Simulation summary

[rev-vdW-DF2] LaRu in No. 221, with the lattice vectors of YRu: near-Fermi-level density of states (DOS, window half-width ≈ 0.2 eV) = 0.742 states/eV per atom, average Fermi velocity = 5.533 10⁵ m/s
[r²SCAN] ordered Cd0.8Zn0.2Se0.2Te0.8 in No. 160: average volume per atom = 32.6 Å³/atom
[HSE] Hf4AlPC2 in No. 187: stiffness matrix element C33 = 302.6 GPa, stiffness matrix element C44 = 135.9 GPa, VRH Poisson's ratio = 0.200, aggregate compressional wave velocity V_P = 5.577 km s⁻¹, polycrystalline transverse sound velocity = 3.416 km s⁻¹, θ_D from elastic constants = 446.5 K
[HSE12s+SOC] Li2Ag2TiS4 in No. 21: calculated minimum direct band gap = 3.179 eV, orientationally averaged effective hole mass (harmonic average) = 0.760 m₀
[HSE] InTiPt6 in No. 123: near-Fermi-level density of states (DOS, window half-width ≈ 0.2 eV) = 0.436 states/eV per atom, G_H = 86.41 GPa, isotropic Young's modulus in the Voigt–Reuss–Hill (VRH) scheme = 231.1 GPa, stiffness matrix element C11 = 317.9 GPa, stiffness matrix element C12 = 194.6 GPa, stiffness matrix element C13 = 197.3 GPa
[r²SCAN] Ag2SnTeO6 in R3: lowest zone-center optical phonon frequency (negative if imaginary) = 74.35 cm^-1
[HSE] Ca3ZnO4 in No. 139: calculated minimum direct band gap = 4.556 eV
[HSE] ordered Mg0.5Zn0.5Se0.75Te0.25 in No. 8: calculated minimum direct band gap = 2.427 eV